an isolated pair of neutral Nb and Mo atoms, lowest electronic state found, classical scattering by the repulsive part of the potential, by centre-of-mass energy by scalar-relativistic MP2 (remark: not checked against measurements; less sure, as one determinant describes the pair poorly; far from CCSD(T), as second order isn't enough) => momentum-transfer cross section (at 100 eV) 4.34 Å², momentum-transfer cross section (at 300 eV) 2.97 Å², momentum-transfer cross section (at 1000 eV) 1.73 Å², momentum-transfer cross section (at 3000 eV) 0.905 Å²